DFT results

Calculations on Hf<sub>3</sub>Mn<sub>2</sub>Pd (P4/mmm, no. 123) (under biaxial strain of -2% in the (110) plane) with SevenNet-0 (machine-learned potential) yield a volume of 16.3 Å3/atom.

Calculations on In3GaAs4 (Amm2) (+1.5% biaxial strain in the (001) plane) with PBEsol yield a volume of 28.7 Å3/atom.

Calculations on CaPbSeO6 (P312) with PBEsol yield a volume of 13.2 Å3/atom.

Calculations on Sn<sub>3</sub>SeTe<sub>2</sub> (P-3m1, no. 164) with BLYP yield a volume of 34.4 Å3/atom.